reaction 1/3 [CuCl]3(g) + 1/4 (CH3)2NNH2(g) → Cu(s) + 1/4 CH2NH(g) + 1/4 HCN(g) + HCl(g) | r2SCAN+rVV10//rev-vdW-DF2 (remark: this method missed its lab check, putting depositions too far uphill) | electronic reaction energy ΔEr 0.29 eV | reaction free energy at 200 °C with each gas at 1 bar -0.42 eV | reaction free energy at 300 °C with each gas at 1 bar -0.54 eV | reaction free energy at 400 °C with each gas at 1 bar -0.67 eV